Computed values

When the initial uptake of bis(tert-butylimido)bis(dimethylamido)molybdenum after the inhibitor butanal (100 Pa; a layer with a one-molecule gap in each cell wherever it stays) on bare TiN(100) versus amorphous SiO2 with 4.1 OH per nm² (precursor at 10 Pa) is calculated with transition-state theory on r2SCAN+rVV10 (no better than guessing on published processes) (remark: this method missed its lab check on sticking probabilities; first steps on ideal surfaces, not a film's selectivity; one patch of a glass that a learned potential made; the limits are for a further step that takes 1 s or no time; the slab has a lower form; this approach missed its lab check on selectivity; uptake on SiO2 may be too high; uptake on TiN(100) is rough), the lower limit of log10 of the uptake rate on TiN(100) over that on SiO₂ at 250 °C is -25.0, the lower limit of log10 of the uptake rate on TiN(100) over that on SiO₂ at 350 °C is -24.6, the log10 of the TiN(100)/SiO₂ uptake rate ratio, upper limit, at 250 °C is -23.6 and the log10 of the TiN(100)/SiO₂ uptake rate ratio, upper limit, at 350 °C is -21.6.